DFT results

formula; case; method; remark; result
H/Si(111) at a coverage of one H on every top-layer Si atom; etch step (*Si)SiHCl2 + HF(g) + H2O(g) → *SiH + H2O(g) + SiHCl2F(g) (HF breaking the last Si-Si back bond, with H2O as the proton's relay), periodic slab with a lateral area of 1.15 nm²; transition-state theory on HSE06-D3(BJ)//r2SCAN+rVV10 with a CCSD(T) cluster correction; "r2SCAN+rVV10 missed its lab check on barriers; a lower path may exist"; "log10 of the rate constant of crossing the barrier in s⁻¹ (from the adsorbed state, 25 °C) -27.5; log10 of the rate constant of crossing the barrier in s⁻¹ (from the adsorbed state, 250 °C) -11.2; log10 of the rate constant of crossing the barrier in s⁻¹ (from the adsorbed state, 600 °C) -2.6"
alpha-cristobalite SiO2 (101) with NH2 sites at an areal density of 4.9 per nm²; reaction N-H* + Zr(NMe2)4 → N-Zr(NMe2)3* + HNMe2 (first ligand exchange), 1.63 nm² slab cell; transition-state theory on HSE06-D3(BJ)//r2SCAN+rVV10; "r2SCAN+rVV10 missed its lab check on barriers; the products lie above the transition state; the surface is metastable, as it has a lower form"; "log10 of the rate constant of crossing the barrier in s⁻¹ (from the adsorbed state, 100 °C) 8.3; log10 of the rate constant of crossing the barrier in s⁻¹ (from the adsorbed state, 200 °C) 9.3; log10 of the rate constant of crossing the barrier in s⁻¹ (from the adsorbed state, 300 °C) 10.0; log10 of the rate constant of crossing the barrier in s⁻¹ (from the adsorbed state, 400 °C) 10.4"
β-Si3N4 (0001) surface with NH2 and NH densities of 6.0 and 6.0 nm⁻², respectively; "reaction N-SiH2I* + NH3 → N-SiH2(NH2)* + HI (co-reactant's ligand exchange; following N-H* + SiH2I2 → N-SiH2I* + HI; the grafted Si is bonded to one NH of the surface), 1.50 nm² slab cell"; transition-state theory on rev-vdW-DF2//r2SCAN+rVV10; "r2SCAN+rVV10 missed its lab check on barriers; the products lie above the transition state"; "log10 of the rate constant of crossing the barrier in s⁻¹ (from the adsorbed state, 300 °C) 7.5; log10 of the rate constant of crossing the barrier in s⁻¹ (from the adsorbed state, 400 °C) 8.1"
otherwise H-covered Si(001)-2×1; reaction F* + H* → HF(g) (recombinative desorption) at the two atoms of one dimer (Si-F and Ge-H), 2.36 nm² cell; transition-state theory on RPBE//r2SCAN+rVV10; "r2SCAN+rVV10 missed its lab check on barriers; the products lie above the transition state"; "log10 of the rate constant of crossing the barrier in s⁻¹ (400 °C) -4.1; log10 of the rate constant of crossing the barrier in s⁻¹ (600 °C) -0.1; log10 of the rate constant of crossing the barrier in s⁻¹ (800 °C) 2.4; log10 of the rate constant of crossing the barrier in s⁻¹ (1000 °C) 4.1"
OH-terminated 4H-SiC(0001) (one OH per surface Si atom); etch step (*C)3Si(OH) + HF(g) + HF(g) → (*C)2SiF(OH) + *CH + HF(g) (HF breaking the Si-C back bond, with a second HF as the proton's relay), periodic slab with a lateral area of 0.98 nm²; transition-state theory on HSE06-D3(BJ)//r2SCAN+rVV10; "r2SCAN+rVV10 missed its lab check on barriers; on the hexagonally stacked one of this polytype's two terraces"; "log10 of the rate constant of crossing the barrier in s⁻¹ (from the adsorbed state, 25 °C) -46.8; log10 of the rate constant of crossing the barrier in s⁻¹ (from the adsorbed state, 250 °C) -21.3; log10 of the rate constant of crossing the barrier in s⁻¹ (from the adsorbed state, 600 °C) -7.8"